* Pd6GeSi2 (P-62m): r²SCAN+rVV10 calculated electronic band gap 0.00 eV
* NbW6 (1 1 0) surface (No. 12), d_slab = 13.2 Å: PBE calculated electronic band gap 0.00 eV